At the r2SCAN on HSE06 geometries level, the oxygen vacancy in monoclinic hafnium oxide (charge +1, spin 1/2, on the O site with 3 Hf at a mean 2.08 Å, about C1 symmetry, nucleus: Hf with 7 O at 2.04 to 2.25 Å, 3.39 Å from the atom with the most spin) (remark: hardly checked against measurements for such a metal; the orbital term is left out, and may be large; the isotropic part lacks core polarization) shows an isotropic hyperfine coupling constant of ¹⁷⁷Hf of 14.6 MHz and a ¹⁷⁷Hf anisotropic hyperfine parameter b (A∥ = a + 2b) of 0.40 MHz.